ZrSiC2 (space group P3m1), +2.4% uniaxial strain along [11-20], other dimensions held; DFT (r2SCAN); theoretical smallest direct gap: 1.243 eV
half-Heusler NiHfSi, at 4 gigapascals; hybrid DFT (HSE06); theoretical smallest direct gap: 1.571 eV